Calculations on electron-impact ion-pair formation of Rh⁺ and Br⁻ from gas-phase RhBr with PBE0-D3(BJ)//ωB97X-D3(BJ) (remark: not checked against measurements; an atom's spin-orbit lowering may be too small) yield a thermodynamic threshold energy at 0 K of 7.36 eV. Calculations on dinickel germanide (Ni2Ge) in P63/mmc (r2SCAN-optimized geometry) with PBEsol + Boltzmann transport with a constant mean free path (remark: the same calculation in r2SCAN missed its lab check; the lattice has imaginary phonons at 295 K in one or more functionals) yield a normal Hall coefficient at 295 K (low field along a, negative for n-type conduction) of 0.537 ×10⁻¹⁰ m³/C, a low-field ordinary Hall coeff. (295 K, B ∥ c, n-type negative) of 0.767 ×10⁻¹⁰ m³/C and an orientationally averaged weak-field ordinary Hall coefficient at 295 K of 0.614 ×10⁻¹⁰ m³/C. With detailed balance with unit sticking on optB88-vdW//rev-vdW-DF2, we obtain for SiF2I2(ads) on CoSi2(111) with Si termination (remark: the same calculation in rev-vdW-DF2 missed its lab check on binding energies) a log10(k_d/s⁻¹) for desorption at 200 °C of 11.4, a log10(k_d/s⁻¹) for desorption at 300 °C of 12.3 and a log10(k_d/s⁻¹) for desorption at 400 °C of 12.9. With rev-vdW-DF2, we obtain for SiCl adsorbed on Mo(321) (remark: some starts fell apart, so it may be short-lived) a d_min(Si–Mo), adsorbate Si to surface Mo of 2.51 Å and a Si–Cl bond distance in the adsorbate of 2.12 Å. With HSE06 ΔSCF on r²SCAN+rVV10 geometries, we obtain for an O atom (bonded to Si and Cl of the surface) of reacted atomic O (turned into ClO (with Cl from the slab, on Si)) on α-cristobalite SiO2(101) with 4.9 Cl per nm² (coverage 0.61 per nm²) (remark: not checked against measurements; other products may be lower; less sure, as electrons probably drifted into a level that the hole pulls down) an O 1s binding energy shift relative to O bonded to 2 H in gas-phase H2O of -0.55 eV. Calculations on C bound to the Al vacancy in Ni-Al compound Ni2Al3 in P-3m1 (lowest-energy Al site) with DFT-r2SCAN (remark: not checked against measurements) yield a base-10 logarithm of the number of vacancies per host atom needed to bind half of the carbon atoms at 100 °C of -23.2, a base-10 logarithm of the number of vacancies per host atom needed to bind half of the carbon atoms at 400 °C of -13.3 and a base-10 logarithm of the number of vacancies per host atom needed to bind half of the carbon atoms at 800 °C of -8.8. With DFT-HSE06, we obtain for the C-F pair (C_Ge–F_i) in diamond-cubic germanium (most stable configuration of each charge state) a variation in defect formation energy with Fermi level at the top of the valence band, charge state -1, isotropic volume change of -1.5% of -143 meV, a variation in defect formation energy with Fermi level at the top of the valence band, charge state -1, isotropic volume change of +1.5% of 136 meV, an E_f(ε) − E_f(0) for charge state q = -1 with E_F at the VBM, biaxial strain ε = -2% in the (001) plane, most favorable orientation of -364 meV, an E_f(ε) − E_f(0) for charge state q = -1 with E_F at the VBM, biaxial strain ε = +2% in the (001) plane, most favorable orientation of 33 meV, a strain-induced shift in formation energy for the lowest-energy defect orientation, uniaxial stress along [110], -1% strain, q = -1, E_F = E_VBM of -132 meV and a strain-induced shift in formation energy for the lowest-energy defect orientation, uniaxial stress along [110], +1% strain, q = -1, E_F = E_VBM of 7 meV. Calculations on one HCl molecule in Si28B6P4O75 model of BPSG with three B and two P for every 14 Si (in the ring of 8 Si, 2 B, 1 P and 11 O atoms forming one cell's bottleneck, centered 1.31 Å from the closest atom of the undeformed glass, with a closest contact of 2.19 Å between H and O) with transition-state theory on r²SCAN+rVV10 (remark: not checked against measurements; the glass is a bond-switching model; may hold only below about 10^4 Pa; for the intact gas, which may also react with the glass; uncertain by an order of magnitude or more; a real film may be far more permeable) yield a log₁₀[P/(mol m⁻¹ s⁻¹ Pa⁻¹)] (that cell, dilute gas, 25 °C) of -37.0. Calculations on gaseous SiF4(thf) (name: tetrafluoro(tetrahydrofuran)silicon) with B2GP-PLYP-D3(BJ)//ωB97X-D3(BJ) (remark: not checked against measurements) yield a vertical ionization energy of 11.04 eV and an adiabatic ionization energy (AIE) with the cation as a loose complex of fragments of 9.39 eV. Calculations on an In atom (bonded to 5 O; 3.92 Å from the defect) at an O vacancy holding two H (charge 0; as two H on metals; the missing O was bonded to 3 In; nearest metals In at 1.9 Å, In at 2.2 Å, In at 2.3 Å, Zn at 2.9 Å and Zn at 3.2 Å) in amorphous In-Ga-Zn oxide (In:Ga:Zn = 4:2:3) with LAK on r²SCAN geometries (remark: such values missed their lab check, which had only other elements; a learned potential made the glass) yield a ¹¹⁵In quadrupolar coupling constant C_Q of -187 MHz. With LAK on r²SCAN geometries, we obtain for an O atom (bonded to 2 In and 2 Ga; 2.85 Å from the defect) at an O vacancy (charge +2; the missing O was bonded to 2 In and 1 Ga; nearest metals In at 2.2 Å, In at 2.4 Å, Ga at 2.8 Å, Ga at 3.1 Å and Ga at 3.4 Å) in a-InGaO (In:Ga = 1:1) (remark: such values missed their lab check; a learned potential made the glass; includes a lasting rearrangement of the glass) a ¹⁷O quadrupolar coupling constant C_Q of 3.42 MHz. Calculations on inward diffusion of O at the Ru/Si-terminated CsCl-type RuSi(110) surface (the most weakly bound atom of an adsorbed layer of 5.5 O atoms/nm² (4 per cell), with the others left on the surface, from its most stable site on the surface to that 2.15 to 4.3 Å deep) with RPBE on rescaled rev-vdW-DF2 geometries (remark: not checked against measurements; the layer reconstructs the surface, and other reconstructions may be lower) yield an overall activation barrier E_a (not ZPE-corrected) of 3.85 eV. With r²SCAN+rVV10, we obtain for charge-compensated W-doped monoclinic Hf0.5Zr0.5O2 (P21/c) with W on 12.5% of the metal sites and metal vacancies on 6.25% of the metal sites (zero stress, one Zr14Hf12W4O64 special quasirandom structure (SQS)) (remark: not checked against measurements) a shortest lattice parameter of the pseudocubic cell of 5.103 Å, a middle pseudocubic lattice parameter of 5.165 Å and a longest pseudocubic lattice constant of 5.296 Å. With detailed balance with unit sticking on r²SCAN+rVV10//rev-vdW-DF2, we obtain for N2 adsorbed on Ru(0001) (remark: the same calculation in rev-vdW-DF2 missed its lab check on binding energies) a log10(k_d/s⁻¹) for desorption at 200 °C of 7.0, a log10(k_d/s⁻¹) for desorption at 300 °C of 8.4 and a log10(k_d/s⁻¹) for desorption at 400 °C of 9.3. Calculations on the reaction Ru(C6H6)(chd) → RuC12H14(H)* (in which its Ru-C bond parts, with what it took from the surface in brackets; Ru(C6H6)(chd) = (benzene)(1,3-cyclohexadiene)ruthenium) on Si(100)-(2×1):H with one H per dimer atom (supercell area of 1.18 nm²) with optB88-vdW//r²SCAN+rVV10 (remark: not checked against measurements) yield a reaction energy before product desorption, relative to the separated reactants of -0.68 eV. Calculations on H2 adsorbed on a full inhibitor layer of benzenethiol (bound by PhSH + NH2* → C6H5S* + NH3; 3.4 per nm²) on a-Si3N4 with an areal density of 4.3 per nm² for NH2 and 4.3 per nm² for NH (supercell area of 1.16 nm²) with transition-state theory on ωB97M-V//r²SCAN+rVV10 (remark: r2SCAN+rVV10 missed its lab check on layers' densities and losses; one patch of a glass that a learned potential made; the slab has a lower form) yield a log10 of the molecular desorption rate constant in s⁻¹ at 150 °C of 12.7, a log10 of the molecular desorption rate constant in s⁻¹ at 250 °C of 12.7, a log10 of the molecular desorption rate constant in s⁻¹ at 350 °C of 12.7 and a log10 of the molecular desorption rate constant in s⁻¹ at 450 °C of 12.7.